Formula  Case  Method  Remark  Result
vacancy-compensated antipolar Pbca-ZrO₂ (3.12 cation% Gd, 3.12 cation% Ga, 1.56% of O sites vacant)  stress-free, one quasi-random Zr30GdGaO63 cell  PBEsol  not checked against measurements; 4f levels left out  calculated band gap E_g (counting any defect levels) 3.72 eV
monoclinic (P21/c) HfO2  clamped to the polar phase's (111) plane at -3% biaxial strain, in its own lowest orientation  HSE06 on r²SCAN+rVV10 geometries  not checked against measurements; the monoclinic phase is strongly distorted  calculated band gap E_g 6.21 eV